V_O–N complex near the a-HfO$_{2}$/a-In$_{2}$O$_{3}$ interface, at a depth of 1.3 Å in amorphous In$_{2}$O$_{3}$ from interface 1
functional: TASK
remark: one site in one model; the glass itself may hold the carrier; the passivant doesn't stay bonded at the defect; the defect moves or rebonds away from this site; includes a wider rearrangement of the stack; an unsure charge correction; the same calculation in HSE06 missed its lab check
transition level above valence band of amorphous In2O3 (+5/+4): 0.93 eV